First-principles data

HSE run on monoclinic HfO2 [P21/c], Li on Hf's site, net spin 1 μB at charge -2 and 0 μB at charge -3 (remark: one charge is never the lowest (negative U); the host also self-traps holes; such energies were too low in their lab check) finished: vertical valence-band-to-defect transition energy, initial charge -2 = 2.89 eV
r²SCAN run on beta-Si3N4, point defect Se_{N}, N site type: 3 × Si at mean 1.73 Å, spin polarization 0 μB at q = +1 and 1 μB at q = 0, metastable minimum used for q = +1 (remark: one charge is never the lowest (negative U); such energies were too low in their lab check) finished: vertical defect-to-conduction-band transition energy, initial charge 0 = 4.24 eV, vertical optical emission energy, defect to valence band, charge 0 before capture = 0.75 eV